First-principles data

sinoite (disilicon dinitride oxide) by DFT (LDA) (remark: doubtful: it includes the strain energy of another functional's geometry) -> formation enthalpy -2.07 eV atom⁻¹; vs experiment: formation enthalpy -925 kJ/mol, or -1.917 eV/atom (sinoite, 298.15 K)